Calculated properties

At the MACE-MPA-0 (machine-learned potential) level, Ca3GaO (space group Pm-3m) (+0.8% biaxial strain in the (001) plane) shows a wavenumber of the lowest-lying optical phonon at the Brillouin zone centre (negative if imaginary) of 90.97 cm^-1. At the HSE06 hybrid DFT level, tetragonal CdIn2SiN4 (space group I-42m) (at 10 GPa) shows a wavenumber of the lowest-lying optical phonon at the Brillouin zone centre (negative if imaginary) of 125.7 cm^-1. According to DFT (PBEsol), hexagonal Zr3Pt2RuZn3 (space group P-62m) has a wavenumber of the lowest-lying optical phonon at the Brillouin zone centre (negative if imaginary) of 82.20 cm^-1. At the rVV10 level, HP1-SiS2 (space group P21/c) (at 8 GPa) shows a wavenumber of the lowest-lying optical phonon at the Brillouin zone centre (negative if imaginary) of 101.8 cm^-1. At the DFT (PBEsol) level, tetragonal CoPt8 (space group I4/mmm) (at 5 GPa) shows a wavenumber of the lowest-lying optical phonon at the Brillouin zone centre (negative if imaginary) of 96.72 cm^-1. According to r2SCAN meta-GGA, rhombohedral Ga5P2AsSb2 (space group R3m) has a wavenumber of the lowest-lying optical phonon at the Brillouin zone centre (negative if imaginary) of 39.82 cm^-1. According to SevenNet-l3i5 (machine-learned potential), hexagonal V4C2PS (space group P-6m2) has a wavenumber of the lowest-lying optical phonon at the Brillouin zone centre (negative if imaginary) of 102.9 cm^-1. According to HSE06 hybrid DFT, TaPt2 (space group Cmcm) has a wavenumber of the lowest-lying optical phonon at the Brillouin zone centre (negative if imaginary) of 49.58 cm^-1. According to SevenNet-0 (machine-learned potential), Ti4MoCu3 (space group P4mm) has a wavenumber of the lowest-lying optical phonon at the Brillouin zone centre (negative if imaginary) of -27.69 cm^-1. According to PET-MAD-S 1.6 (machine-learned potential), tetragonal Ti2TaVGe2 (space group P-4m2) has a wavenumber of the lowest-lying optical phonon at the Brillouin zone centre (negative if imaginary) of 109.6 cm^-1. At the DFT (PBEsol) level, orthorhombic Hf2Mo (space group Cmcm) shows a wavenumber of the lowest-lying optical phonon at the Brillouin zone centre (negative if imaginary) of 71.07 cm^-1. At the HSE06 hybrid DFT level, hexagonal Pb2CGe (space group P63mc) shows a wavenumber of the lowest-lying optical phonon at the Brillouin zone centre (negative if imaginary) of 25.34 cm^-1. At the DFT (PBEsol) level, cubic Li3Sn (space group Fm-3m) (at 3 GPa) shows a wavenumber of the lowest-lying optical phonon at the Brillouin zone centre (negative if imaginary) of 242.5 cm^-1. At the r2SCAN+D3(BJ) level, trigonal In3Ga5Se5S3 (space group P3m1) (at 4 GPa) shows a wavenumber of the lowest-lying optical phonon at the Brillouin zone centre (negative if imaginary) of 20.33 cm^-1. At the SevenNet-0 (machine-learned potential) level, HfNb3C4 (space group Pm-3m) shows a wavenumber of the lowest-lying optical phonon at the Brillouin zone centre (negative if imaginary) of 91.91 cm^-1. According to DFT (PBEsol), hexagonal LiBaBi (space group P63/mmc) has a wavenumber of the lowest-lying optical phonon at the Brillouin zone centre (negative if imaginary) of 51.92 cm^-1. At the r2SCAN meta-GGA level, monoclinic GaNbO4 (space group C2/m) (+4.5% equibiaxial strain in (010)) shows a wavenumber of the lowest-lying optical phonon at the Brillouin zone centre (negative if imaginary) of 103.0 cm^-1. At the DFT (PBEsol) level, hexagonal LiSnN (space group P63mc) shows a wavenumber of the lowest-lying optical phonon at the Brillouin zone centre (negative if imaginary) of 28.06 cm^-1, an isotropic average of the lattice thermal conductivity tensor at 300 K of 6.549 W/(m·K), a lattice thermal conductivity perpendicular to the c axis at 300 K of 8.261 W/(m·K), a lattice thermal conductivity κL along c at 300 K of 3.124 W/(m·K) and an orientation-averaged phonon thermal conductivity at 300 K for isotopically pure material of 6.655 W/(m·K). According to PET-OMat-S (machine-learned potential), tetragonal Al2NP (space group P-4m2) has a wavenumber of the lowest-lying optical phonon at the Brillouin zone centre (negative if imaginary) of 115.7 cm^-1. According to r2SCAN meta-GGA, elpasolite Cs2AgBiCl6 has a wavenumber of the lowest-lying optical phonon at the Brillouin zone centre (negative if imaginary) of 14.58 cm^-1, a mean electronic dielectric constant ε∞ of 3.782, a direction-averaged n(0) of 1.945 and a birefringence Δn (ne − no) of 0.000. At the PET-OMat-S (machine-learned potential) level, chalcopyrite ZnGeAs2 (space group I-42d) (+1.2% biaxial strain in the (110) plane) shows a wavenumber of the lowest-lying optical phonon at the Brillouin zone centre (negative if imaginary) of 73.40 cm^-1. According to MACE-MPA-0 (machine-learned potential), Ge6SiO8 (space group F-43m) has a wavenumber of the lowest-lying optical phonon at the Brillouin zone centre (negative if imaginary) of -86.13 cm^-1. At the optB86b-vdW level, cubic MgZrIrNi (space group F-43m) shows a wavenumber of the lowest-lying optical phonon at the Brillouin zone centre (negative if imaginary) of 132.5 cm^-1. According to PET-MAD-S 1.6 (machine-learned potential), YZn3Al4 (space group P4/mmm) has a wavenumber of the lowest-lying optical phonon at the Brillouin zone centre (negative if imaginary) of 69.77 cm^-1.